Computed values

LaScAl2(110) surface (P4/mmm, no. 123) (d_slab = 10.0 Å) was studied in r2SCAN+SOC, where its specific surface energy equals 1.02 J m⁻². CsAu2P(110) surface (Cmcm, no. 63) (d_slab = 8.7 Å) was studied in DFT-PBEsol, where its ionization potential equals 3.61 eV. The (11-20) surface of HgZn3Se4 (P3m1) (10.1 Å film) was studied in DFT-r2SCAN, where its theoretical energy band gap equals 1.65 eV. TiCo2Ni3Al4 (P4mm) was studied in PBEsol+DMFT, where its maximum PM-phase persistent d-shell moment equals 0.277 μB and its largest instantaneous d-electron local moment equals 1.632 μB.